Computed values

* LiVO3 [P2_1]: r2SCAN meta-GGA hydrostatic piezoelectric coefficient d_h 1.8 pC/N, algebraically smallest principal piezoelectric strain constant under a polar-axis field -6.3 pC/N, highest piezoelectric charge constant in shear 11.9 pC/N, maximum thickness-shear electromechanical coupling coefficient k² 2.9 %, clamped piezoelectric film sensing FoM 4.3 GV/m
* YAl2N3 [Cmc2_1]: r2SCAN meta-GGA hydrostatic piezoelectric coefficient d_h 0.1 pC/N, algebraically smallest principal piezoelectric strain constant under a polar-axis field -4.7 pC/N, highest piezoelectric charge constant in shear 11.7 pC/N, maximum thickness-shear electromechanical coupling coefficient k² 9.2 %
* MgGaSiN3 [Cc]: r2SCAN meta-GGA hydrostatic piezoelectric coefficient d_h 1.0 pC/N, highest piezoelectric charge constant in shear 7.6 pC/N, maximum thickness-shear electromechanical coupling coefficient k² 7.4 %
* YAlN2 [P3_121]: r2SCAN meta-GGA hydrostatic piezoelectric coefficient d_h 0.0 pC/N, highest piezoelectric charge constant in shear 12.6 pC/N, maximum thickness-shear electromechanical coupling coefficient k² 8.5 %